Calculated properties

1. Hf4Cr2CN5 (P-3m1): DFT-r2SCAN cell parameter a 3.164 Å, length of lattice vector c 15.16 Å